Calculated properties

K2MnPoO6 (Fm-3m); PBE+U; net magnetization 0.0 μB per atom
LuNi2H6 (No. 191); r2SCAN; net magnetization 0.0 μB per atom
Co(NH2)2 (No. 72); r2SCAN+rVV10; net magnetization 0.0 μB per atom
WIr4Cu5 (No. 123); PBE; net magnetization 0.0 μB per atom